Formula & Case & Functional & Remark & Result \\
\hline
gaseous NbF5(C2H4) & name: (ethylene)pentafluoroniobium & binary-encounter-Bethe (BEB) theory on G0W0 levels//ωB97X-D3(BJ) & not checked against measurements & k_ion (Maxwellian electrons, kBT = 2 eV) 7e-17 m³/s; k_ion (Maxwellian electrons, kBT = 3 eV) 9.6e-16 m³/s; k_ion (Maxwellian electrons, kBT = 5 eV) 9.6e-15 m³/s; k_ion (Maxwellian electrons, kBT = 10 eV) 7e-14 m³/s \\
gaseous PMe2(NEtMe) & name: (ethylmethylamino)dimethylphosphine & binary-encounter-Bethe (BEB) theory on G0W0 levels//ωB97X-D3(BJ) & not checked against measurements & k_ion (Maxwellian electrons, kBT = 2 eV) 7.7e-16 m³/s; k_ion (Maxwellian electrons, kBT = 3 eV) 5.3e-15 m³/s; k_ion (Maxwellian electrons, kBT = 5 eV) 3.2e-14 m³/s; k_ion (Maxwellian electrons, kBT = 10 eV) 1.6e-13 m³/s \\
gaseous SnMe2(vinyl) & name: dimethyl(vinyl)tin & binary-encounter-Bethe (BEB) theory on G0W0 levels//ωB97X-D3(BJ) & not checked against measurements & k_ion (Maxwellian electrons, kBT = 2 eV) 8.6e-16 m³/s; k_ion (Maxwellian electrons, kBT = 3 eV) 5.4e-15 m³/s; k_ion (Maxwellian electrons, kBT = 5 eV) 2.9e-14 m³/s; k_ion (Maxwellian electrons, kBT = 10 eV) 1.3e-13 m³/s \\
gaseous HfCl4(OMe2) & name: tetrachloro(dimethyl ether)hafnium & binary-encounter-Bethe (BEB) theory on G0W0 levels//ωB97X-D3(BJ) & not checked against measurements & k_ion (Maxwellian electrons, kBT = 2 eV) 4.3e-16 m³/s; k_ion (Maxwellian electrons, kBT = 3 eV) 4.3e-15 m³/s; k_ion (Maxwellian electrons, kBT = 5 eV) 3.2e-14 m³/s; k_ion (Maxwellian electrons, kBT = 10 eV) 1.7e-13 m³/s \\
gaseous Mo(CO)5 & name: pentacarbonylmolybdenum & binary-encounter-Bethe (BEB) theory on G0W0 levels//ωB97X-D3(BJ) & not checked against measurements & k_ion (Maxwellian electrons, kBT = 2 eV) 9.1e-16 m³/s; k_ion (Maxwellian electrons, kBT = 3 eV) 5.4e-15 m³/s; k_ion (Maxwellian electrons, kBT = 5 eV) 2.9e-14 m³/s; k_ion (Maxwellian electrons, kBT = 10 eV) 1.4e-13 m³/s \\
gaseous BeMe2 & name: dimethylberyllium & binary-encounter-Bethe (BEB) theory on G0W0 levels//ωB97X-D3(BJ) & not checked against measurements & k_ion (Maxwellian electrons, kBT = 2 eV) 1.6e-16 m³/s; k_ion (Maxwellian electrons, kBT = 3 eV) 1.6e-15 m³/s; k_ion (Maxwellian electrons, kBT = 5 eV) 1.1e-14 m³/s; k_ion (Maxwellian electrons, kBT = 10 eV) 6.1e-14 m³/s \\
gaseous InH2(OSiMe3) & name: dihydrido(trimethylsiloxo)indium & binary-encounter-Bethe (BEB) theory on G0W0 levels//ωB97X-D3(BJ) & not checked against measurements & k_ion (Maxwellian electrons, kBT = 2 eV) 4.2e-16 m³/s; k_ion (Maxwellian electrons, kBT = 3 eV) 3.7e-15 m³/s; k_ion (Maxwellian electrons, kBT = 5 eV) 2.6e-14 m³/s; k_ion (Maxwellian electrons, kBT = 10 eV) 1.4e-13 m³/s \\
gaseous NbF3 & name: niobium trifluoride & binary-encounter-Bethe (BEB) theory on G0W0 levels//ωB97X-D3(BJ) & not checked against measurements; a ground state's spin is unsure & k_ion (Maxwellian electrons, kBT = 2 eV) 2.1e-16 m³/s; k_ion (Maxwellian electrons, kBT = 3 eV) 1.4e-15 m³/s; k_ion (Maxwellian electrons, kBT = 5 eV) 8.8e-15 m³/s; k_ion (Maxwellian electrons, kBT = 10 eV) 4.7e-14 m³/s \\
gaseous Si(NSi2H6) & name: (disilylamido)silicon & binary-encounter-Bethe (BEB) theory on G0W0 levels//ωB97X-D3(BJ) & not checked against measurements & k_ion (Maxwellian electrons, kBT = 2 eV) 1e-15 m³/s; k_ion (Maxwellian electrons, kBT = 3 eV) 5.5e-15 m³/s; k_ion (Maxwellian electrons, kBT = 5 eV) 2.8e-14 m³/s; k_ion (Maxwellian electrons, kBT = 10 eV) 1.2e-13 m³/s \\
gaseous WF5(NHMe) & name: pentafluoro(methylamido)tungsten & binary-encounter-Bethe (BEB) theory on G0W0 levels//ωB97X-D3(BJ) & not checked against measurements & k_ion (Maxwellian electrons, kBT = 2 eV) 8.3e-17 m³/s; k_ion (Maxwellian electrons, kBT = 3 eV) 1e-15 m³/s; k_ion (Maxwellian electrons, kBT = 5 eV) 9.9e-15 m³/s; k_ion (Maxwellian electrons, kBT = 10 eV) 7.1e-14 m³/s \\
gaseous ZnHF & name: fluorohydridozinc & binary-encounter-Bethe (BEB) theory on G0W0 levels//ωB97X-D3(BJ) & not checked against measurements & k_ion (Maxwellian electrons, kBT = 2 eV) 3.9e-17 m³/s; k_ion (Maxwellian electrons, kBT = 3 eV) 4.7e-16 m³/s; k_ion (Maxwellian electrons, kBT = 5 eV) 4e-15 m³/s; k_ion (Maxwellian electrons, kBT = 10 eV) 2.5e-14 m³/s \\
gaseous Se(vinyl)2 & name: divinylselenium & binary-encounter-Bethe (BEB) theory on G0W0 levels//ωB97X-D3(BJ) & not checked against measurements & k_ion (Maxwellian electrons, kBT = 2 eV) 7.1e-16 m³/s; k_ion (Maxwellian electrons, kBT = 3 eV) 4.6e-15 m³/s; k_ion (Maxwellian electrons, kBT = 5 eV) 2.5e-14 m³/s; k_ion (Maxwellian electrons, kBT = 10 eV) 1.2e-13 m³/s \\
gaseous Mo(CO)5(NMe3) & name: pentacarbonyl(trimethylamine)molybdenum & binary-encounter-Bethe (BEB) theory on Hartree-Fock orbitals with an ωB97M-V threshold & not checked against measurements & k_ion (Maxwellian electrons, kBT = 2 eV) 1.4e-15 m³/s; k_ion (Maxwellian electrons, kBT = 3 eV) 7.5e-15 m³/s; k_ion (Maxwellian electrons, kBT = 5 eV) 3.8e-14 m³/s; k_ion (Maxwellian electrons, kBT = 10 eV) 1.8e-13 m³/s \\
gaseous SiH2(NCMe) & name: (acetonitrile)dihydridosilicon & binary-encounter-Bethe (BEB) theory on G0W0 levels//ωB97X-D3(BJ) & not checked against measurements & k_ion (Maxwellian electrons, kBT = 2 eV) 1.2e-15 m³/s; k_ion (Maxwellian electrons, kBT = 3 eV) 6.2e-15 m³/s; k_ion (Maxwellian electrons, kBT = 5 eV) 2.7e-14 m³/s; k_ion (Maxwellian electrons, kBT = 10 eV) 1.1e-13 m³/s \\
gaseous iPrNH2 & name: isopropylamine & binary-encounter-Bethe (BEB) theory on G0W0 levels//ωB97X-D3(BJ) & not checked against measurements & k_ion (Maxwellian electrons, kBT = 2 eV) 2.2e-16 m³/s; k_ion (Maxwellian electrons, kBT = 3 eV) 1.9e-15 m³/s; k_ion (Maxwellian electrons, kBT = 5 eV) 1.4e-14 m³/s; k_ion (Maxwellian electrons, kBT = 10 eV) 7.7e-14 m³/s \\
gaseous Zn(CH2Ph)Cl & name: (benzyl)chlorozinc & binary-encounter-Bethe (BEB) theory on G0W0 levels//ωB97X-D3(BJ) & not checked against measurements & k_ion (Maxwellian electrons, kBT = 2 eV) 7.6e-16 m³/s; k_ion (Maxwellian electrons, kBT = 3 eV) 5.5e-15 m³/s; k_ion (Maxwellian electrons, kBT = 5 eV) 3.3e-14 m³/s; k_ion (Maxwellian electrons, kBT = 10 eV) 1.6e-13 m³/s \\
gaseous IrH(PF3)4 & name: hydridotetrakis(trifluorophosphine)iridium & binary-encounter-Bethe (BEB) theory on G0W0 levels//ωB97X-D3(BJ) & not checked against measurements & k_ion (Maxwellian electrons, kBT = 2 eV) 4e-16 m³/s; k_ion (Maxwellian electrons, kBT = 3 eV) 3.3e-15 m³/s; k_ion (Maxwellian electrons, kBT = 5 eV) 2.4e-14 m³/s; k_ion (Maxwellian electrons, kBT = 10 eV) 1.5e-13 m³/s \\
gaseous BCl3(thf) & name: trichloro(tetrahydrofuran)boron & binary-encounter-Bethe (BEB) theory on G0W0 levels//ωB97X-D3(BJ) & not checked against measurements & k_ion (Maxwellian electrons, kBT = 2 eV) 4.7e-16 m³/s; k_ion (Maxwellian electrons, kBT = 3 eV) 4.3e-15 m³/s; k_ion (Maxwellian electrons, kBT = 5 eV) 3.1e-14 m³/s; k_ion (Maxwellian electrons, kBT = 10 eV) 1.7e-13 m³/s \\
gaseous SnF(NH2) & name: amidofluorotin & binary-encounter-Bethe (BEB) theory on G0W0 levels//ωB97X-D3(BJ) & not checked against measurements & k_ion (Maxwellian electrons, kBT = 2 eV) 2.4e-16 m³/s; k_ion (Maxwellian electrons, kBT = 3 eV) 1.9e-15 m³/s; k_ion (Maxwellian electrons, kBT = 5 eV) 1.2e-14 m³/s; k_ion (Maxwellian electrons, kBT = 10 eV) 5.7e-14 m³/s \\
gaseous Pd(MeCp)(allyl) & name: (allyl)(methylcyclopentadienyl)palladium & binary-encounter-Bethe (BEB) theory on Hartree-Fock orbitals with an ωB97M-V threshold & not checked against measurements & k_ion (Maxwellian electrons, kBT = 2 eV) 1.5e-15 m³/s; k_ion (Maxwellian electrons, kBT = 3 eV) 8.3e-15 m³/s; k_ion (Maxwellian electrons, kBT = 5 eV) 4.2e-14 m³/s; k_ion (Maxwellian electrons, kBT = 10 eV) 1.9e-13 m³/s \\
gaseous TiHF2 & name: difluorohydridotitanium & binary-encounter-Bethe (BEB) theory on Hartree-Fock orbitals with an ωB97M-V threshold & not checked against measurements & k_ion (Maxwellian electrons, kBT = 2 eV) 8.3e-17 m³/s; k_ion (Maxwellian electrons, kBT = 3 eV) 7.2e-16 m³/s \\
gaseous Zn(allyl) & name: (allyl)zinc & binary-encounter-Bethe (BEB) theory on G0W0 levels//ωB97X-D3(BJ) & not checked against measurements & k_ion (Maxwellian electrons, kBT = 2 eV) 8.2e-16 m³/s; k_ion (Maxwellian electrons, kBT = 3 eV) 4.5e-15 m³/s; k_ion (Maxwellian electrons, kBT = 5 eV) 2.2e-14 m³/s; k_ion (Maxwellian electrons, kBT = 10 eV) 9.3e-14 m³/s \\
gaseous ZnH(OMe) & name: hydrido(methoxo)zinc & binary-encounter-Bethe (BEB) theory on G0W0 levels//ωB97X-D3(BJ) & not checked against measurements & k_ion (Maxwellian electrons, kBT = 2 eV) 1.8e-16 m³/s; k_ion (Maxwellian electrons, kBT = 3 eV) 1.5e-15 m³/s; k_ion (Maxwellian electrons, kBT = 5 eV) 9.9e-15 m³/s; k_ion (Maxwellian electrons, kBT = 10 eV) 5.3e-14 m³/s \\
gaseous La(OH)(OiPr)2 & name: hydroxodiisopropoxolanthanum & binary-encounter-Bethe (BEB) theory on G0W0 levels//ωB97X-D3(BJ) & not checked against measurements & k_ion (Maxwellian electrons, kBT = 2 eV) 8.1e-16 m³/s; k_ion (Maxwellian electrons, kBT = 3 eV) 6.4e-15 m³/s; k_ion (Maxwellian electrons, kBT = 5 eV) 4e-14 m³/s; k_ion (Maxwellian electrons, kBT = 10 eV) 2.1e-13 m³/s \\
gaseous B2H6 & name: diborane & binary-encounter-Bethe (BEB) theory on G0W0 levels//ωB97X-D3(BJ) & not checked against measurements & k_ion (Maxwellian electrons, kBT = 2 eV) 6.2e-17 m³/s; k_ion (Maxwellian electrons, kBT = 3 eV) 7.7e-16 m³/s; k_ion (Maxwellian electrons, kBT = 5 eV) 6.6e-15 m³/s; k_ion (Maxwellian electrons, kBT = 10 eV) 4e-14 m³/s \\
gaseous TiOCl & name: chlorooxotitanium & binary-encounter-Bethe (BEB) theory on G0W0 levels//ωB97X-D3(BJ) & not checked against measurements & k_ion (Maxwellian electrons, kBT = 2 eV) 2.7e-16 m³/s; k_ion (Maxwellian electrons, kBT = 3 eV) 2.2e-15 m³/s; k_ion (Maxwellian electrons, kBT = 5 eV) 1.4e-14 m³/s; k_ion (Maxwellian electrons, kBT = 10 eV) 6.8e-14 m³/s \\
gaseous NbF5(NMe3) & name: pentafluoro(trimethylamine)niobium & binary-encounter-Bethe (BEB) theory on G0W0 levels//ωB97X-D3(BJ) & not checked against measurements & k_ion (Maxwellian electrons, kBT = 2 eV) 1.1e-16 m³/s; k_ion (Maxwellian electrons, kBT = 3 eV) 1.5e-15 m³/s; k_ion (Maxwellian electrons, kBT = 5 eV) 1.4e-14 m³/s; k_ion (Maxwellian electrons, kBT = 10 eV) 1e-13 m³/s \\
gaseous ZnCl2(NHMe2) & name: dichloro(dimethylamine)zinc & binary-encounter-Bethe (BEB) theory on Hartree-Fock orbitals with an ωB97M-V threshold & not checked against measurements & k_ion (Maxwellian electrons, kBT = 2 eV) 3.5e-16 m³/s \\
gaseous InF2I & name: difluoroiodoindium & binary-encounter-Bethe (BEB) theory on G0W0 levels//ωB97X-D3(BJ) & not checked against measurements & k_ion (Maxwellian electrons, kBT = 2 eV) 2.2e-16 m³/s; k_ion (Maxwellian electrons, kBT = 3 eV) 2e-15 m³/s; k_ion (Maxwellian electrons, kBT = 5 eV) 1.3e-14 m³/s; k_ion (Maxwellian electrons, kBT = 10 eV) 7.1e-14 m³/s \\
gaseous MoO2Cl(NH2) & name: amidochlorodioxomolybdenum & binary-encounter-Bethe (BEB) theory on G0W0 levels//ωB97X-D3(BJ) & not checked against measurements & k_ion (Maxwellian electrons, kBT = 2 eV) 1.8e-16 m³/s; k_ion (Maxwellian electrons, kBT = 3 eV) 1.9e-15 m³/s; k_ion (Maxwellian electrons, kBT = 5 eV) 1.4e-14 m³/s; k_ion (Maxwellian electrons, kBT = 10 eV) 8.3e-14 m³/s \\
gaseous Ga(NEtMe)2 & name: bis(ethylmethylamido)gallium & binary-encounter-Bethe (BEB) theory on G0W0 levels//ωB97X-D3(BJ) & not checked against measurements & k_ion (Maxwellian electrons, kBT = 2 eV) 1.2e-15 m³/s; k_ion (Maxwellian electrons, kBT = 3 eV) 7.4e-15 m³/s; k_ion (Maxwellian electrons, kBT = 5 eV) 4.1e-14 m³/s; k_ion (Maxwellian electrons, kBT = 10 eV) 1.9e-13 m³/s \\
gaseous SiPhCl2 & name: dichloro(phenyl)silicon & binary-encounter-Bethe (BEB) theory on G0W0 levels//ωB97X-D3(BJ) & not checked against measurements & k_ion (Maxwellian electrons, kBT = 2 eV) 7.4e-16 m³/s; k_ion (Maxwellian electrons, kBT = 3 eV) 5.6e-15 m³/s; k_ion (Maxwellian electrons, kBT = 5 eV) 3.5e-14 m³/s; k_ion (Maxwellian electrons, kBT = 10 eV) 1.7e-13 m³/s \\